Compound & Symmetry & System & Theory & Remark & Result \\
\hline
hydroxylated rutile SnO2(110) (4.7 terminal OH nm⁻², 4.7 bridging OH nm⁻²) & - & reaction O-Sn(iPr)(NMe2)2* + H2O → O-Sn(iPr)(NMe2)(OH)* + HNMe2 (co-reactant's ligand exchange; following O-H* + Sn(iPr)(NMe2)3 → O-Sn(iPr)(NMe2)2* + HNMe2; the grafted Sn is bonded to one O of the surface), 1.29 nm² cell & RPBE//r2SCAN+rVV10 & not checked against measurements; other bonds change too; sensitive to the slab's thickness & reaction energy after desorption of the gaseous product, relative to the separated reactants -0.69 eV; E_rxn with the gaseous product still adsorbed, relative to the separated reactants -0.30 eV; E_des of the gaseous product -0.39 eV \\
amorphous Ta2O5 with 4.7 OH per nm² & - & reaction O-Ti(NMe2)3* + H2O → O-Ti(NMe2)2(OH)* + HNMe2 (co-reactant's ligand exchange; following O-H* + Ti(NMe2)4 → O-Ti(NMe2)3* + HNMe2; the grafted Ti is bonded to two O and one OH of the surface), 1.27 nm² cell & r2SCAN+rVV10 & one patch of a glass that a learned potential made; other bonds change too & lower bound on the magnitude of the imaginary frequency at the transition state 128 cm⁻¹ \\
alpha-Al2O3 & R-3c & Cr on Al's site, charge +2, spin 1/2, about C1 symmetry, nucleus: Al with 6 O at 1.82 to 2.05 Å, 2.84 Å from the atom with the most spin & hybrid DFT (HSE06) & the isotropic part lacks core polarization & ²⁷Al Fermi contact coupling A_iso 15.1 MHz; b(²⁷Al) = (A_∥ − A_iso)/2 1.66 MHz \\
beta-gallium oxide & - & complex of substitutional Fe on the Ga site and substitutional Mg on the Ga site (FeGa–MgGa), charge +1, spin 3/2, on the Ga site with 6 O at a mean 2.00 Å and the Ga site with 6 O at a mean 2.00 Å, about C1 symmetry, nucleus: Fe with 6 O at 1.75 to 1.98 Å, part of the defect and with the most spin & PBEsol on HSE06 geometries & the ground state is unsure & atomic spin population (Voronoi partitioning) 2.209 electrons \\
one Sr atom on free-standing monolayer h-BN with a four-atom hole (one N and its three neighbours) whose 6 rim atoms each carry one H & - & - & rev-vdW-DF2 on r2SCAN+rVV10 geometries & not checked against measurements & activation energy for penetration of the sheet from the site where it lands 1.55 eV \\
amorphous gallium-zinc oxide (2:1 Ga:Zn) & - & O atom (bonded to 2 Ga and 1 Zn; 3.72 Å from the defect) at an O vacancy holding two H (charge 0; as two H on metals; the missing O was bonded to 2 Ga and 1 Zn; nearest metals Ga at 1.7 Å, Ga at 1.9 Å, Zn at 2.0 Å, Zn at 3.0 Å and Ga at 3.1 Å) & LAK on r2SCAN geometries & such values missed their lab check; a learned potential made the glass & oxygen-17 quadrupolar coupling C_Q 5.38 MHz \\
diamond cubic silicon & No. 227 & complex of substitutional Al and substitutional Pt (AlSi–PtSi), in its lowest form at each charge & hybrid DFT (HSE06) & the spin is unsure & defect level E(0/-1) − E_v, hydrostatic strain with ΔV/V₀ = -1.5% 0.624 eV; defect level E(0/-1) − E_v, hydrostatic strain with ΔV/V₀ = +1.5% 0.648 eV; thermodynamic transition level 0/-1 above the valence band edge for -2% biaxial strain on (001), in the most stable defect orientation 0.432 eV; thermodynamic transition level 0/-1 above the valence band edge for +2% biaxial strain on (001), in the most stable defect orientation 0.421 eV; (0/-1) charge transition level above the VBM at -1% strain under uniaxial stress along [110], most favorable defect orientation 0.532 eV; (0/-1) charge transition level above the VBM at +1% strain under uniaxial stress along [110], most favorable defect orientation 0.544 eV \\
gaseous CuCp(C2Me2) & - & name: (2-butyne)(cyclopentadienyl)copper & binary-encounter-Bethe (BEB) theory on Hartree-Fock orbitals with an ωB97M-V threshold & not checked against measurements & Maxwellian electron-impact ionization rate coefficient at T_e = 2 eV 1.4e-15 m³/s \\
SiH2N(CH3)2* dissociation to SiHN(CH3)2* + H* on the Ti5Si3(0001) surface exposing both Si and Ti & - & - & RPBE//rev-vdW-DF2 & not checked against measurements; the program warned about an electronic state & ΔE_rxn (species adsorbed separately) -0.67 eV \\
ruthenium monosilicide (RuSi) & No. 221 & isolated [111] wire in vacuum, 0.87 nm in diameter,, 24 atoms per repeat, as Ru12Si12, 300 K, current along the wire & PBEsol on rescaled r2SCAN geometries & not checked against measurements & ballistic conductance G_b with E_F shifted by -0.2 eV 5.30 G₀; ballistic conductance G_b with E_F shifted by -0.1 eV 6.58 G₀; ballistic conductance G_b with E_F shifted by +0.1 eV 6.65 G₀; ballistic conductance G_b with E_F shifted by +0.2 eV 6.34 G₀ \\
hexagonal lanthanum oxide & - & complex of substitutional Hf on the La site and substitutional Sr on the La site (HfLa–SrLa), charge +1, spin 1/2, about C1 symmetry, nucleus: La with 8 O at 2.34 to 2.86 Å, 2.81 Å from the atom with the most spin & hybrid DFT (HSE06) & a lower, rearranged state exists; the isotropic part lacks core polarization & eigenvalue of the ¹³⁹La hyperfine interaction tensor with the smallest absolute value -13.3 MHz; middle eigenvalue of the ¹³⁹La hyperfine interaction tensor (ordered by absolute value) -14.0 MHz; principal ¹³⁹La hyperfine coupling of largest magnitude -17.1 MHz \\
CH3CH2I(a) → C2H5(a) + I(a) on the Ir(111) surface with a preadsorbed fluorine density of 11.6 atoms/nm² & - & 1.03 nm² cell & harmonic transition-state theory on optB88-vdW//rev-vdW-DF2 & the same calculation in rev-vdW-DF2 missed its lab check on clean surfaces' barriers; any barrier to entering the layer is left out & log10 of the unblocked reaction probability per gas-surface encounter at 300 °C (no blocking by the layer) 0.0 \\
nickel monosilicide (NiSi) & No. 62 & vacancy-mediated Os diffusion, on Ni's site, paired with a vacancy of Ni, axes b < a < c & RPBE on r2SCAN geometries & not checked against measurements; activation energies built on it missed their lab check & diffusion barrier along [100] 2.94 eV; upper bound on the migration barrier for three-dimensional diffusion 2.95 eV; highest transition-state energy among the impurity hops, referenced to the ground-state impurity–vacancy complex 2.94 eV \\
metal-ferroelectric-metal stack of (001)-oriented Pca2_1 Hf0.5Zr0.5O2 and Si-terminated CoSi2(001) at zero bias & - & 8 cation planes thick, ordered alloy, fluorite-type CoSi2 strained to fit the film, abrupt single-domain model, polarization counted from cubic fluorite, with 1 O added for each outermost cation at its top interface, polarized away from the top interface & PBEsol on r2SCAN+rVV10 geometries & the same calculation in HSE06 missed its lab check; the electrode is strained by up to 5.1% & Schottky barrier for electrons Φ_Bn (P away from the contact) 1.19 eV; electron barrier height for polarization directed toward the interface 1.26 eV; hole SBH at the interface on the tail side of the polarization vector 2.82 eV; hole barrier height for polarization directed toward the interface 2.76 eV \\
pristine Si0.5Ge0.5(100) in the p(2×2) asymmetric-dimer configuration & - & one impact of a neutral 50 eV Ar atom, incident at 55° from the normal, on a line that passes 0.66 Å from Si 3.0 Å below the top and 1.91 Å from Si 1.8 Å below the top, slab at 0 K, depths below the host's highest atom, negative above it & r2SCAN molecular dynamics & one trajectory, not a mean & kinetic energy of the target slab 218.3 fs into the simulation 11.26 eV; kinetic energy of the target slab 596.3 fs into the simulation 8.46 eV \\
amorphous indium-zinc oxide (1:3 In:Zn) & - & O atom (bonded to 1 In and 4 Zn; 3.95 Å from the defect) at an O vacancy holding one H (charge -1; as H on metal; the missing O was bonded to 1 In and 3 Zn; nearest metals In at 1.5 Å, Zn at 1.8 Å, Zn at 1.9 Å, Zn at 2.2 Å and In at 3.3 Å) & DFT (r2SCAN) & such values missed their lab check; a learned potential made the glass; it may ionize in a larger cell; metals trap two of the electrons, and in HSE06 such forms are almost never as stable as charge +1; the sign means little, as η is near 1 & oxygen-17 quadrupolar coupling C_Q -1.61 MHz; asymmetry parameter of the nuclear quadrupole interaction 0.99 \\